First-principles data

We ran PBEsol on FeNiB2 [Imma] and found that its volume is 7.8 Å³/atom. We ran GFN1-xTB (tight binding) on TiS2 [P-3m1] (+2.4% biaxial strain in the (0001) plane, other dimensions held) (remark: doubtful: it relaxed to a cell whose proportions differ from the given one's by over 8%) and found that its density of states within about 0.2 eV of the Fermi level is 0.428 states/eV per atom, its mean Fermi velocity is 0.971 10⁵ m/s, its energy relative to the unstrained cell is 8.511 meV/atom and its mean in-plane stress, positive in tension is 2.996 GPa. We ran r2SCAN+D3(BJ) on GaB3As2Sb2 [P3m1] and found that its computed band gap is 0.00 eV. When BaCo2Bi2O [P4/mmm] (-2.25% biaxial strain in the (001) plane) is calculated with PBE, the density of states within about 0.2 eV of the Fermi level is 1.083 states/eV per atom, the spin polarisation near the Fermi level is -32.22 %, the largest spin moment on one atom is 1.318 μB, the energy relative to the unstrained cell is 7.315 meV/atom and the mean in-plane stress, positive in tension is -2.221 GPa. When W2MoReS8 [P-6m2] is calculated with rev-vdW-DF2, the formation energy is -0.84 eV/atom. We ran PBE on Mg3Cd5 [P3m1] (+1.5% uniaxial strain along [1-100]) and found that its density of states within about 0.2 eV of the Fermi level is 0.348 states/eV per atom. When SrHf3O6 [R32] is calculated with PBE (remark: doubtful: it includes the strain energy of another functional's geometry), the formation energy is -2.90 eV/atom. When ordered Ta0.5Nb0.5MoAl6 [Pmmm] is calculated with LAK (remark: doubtful: it includes the strain energy of another functional's geometry), the formation energy is -0.38 eV/atom. We ran PBE on ordered InGa0.5Al0.5O3 [P-6m2] (-1% biaxial strain in the (0001) plane) and found that its volume is 11.5 Å³/atom. When ZnMg2SnO5 [P3m1] is calculated with LDA, the computed band gap is 0.96 eV. When HfReS3Se [P3m1] is calculated with TPSS, the density of states within about 0.2 eV of the Fermi level is 0.459 states/eV per atom. We ran GFN1-xTB (tight binding) on Ga5AlP6 [Cm] and found that its volume is 22.3 Å³/atom.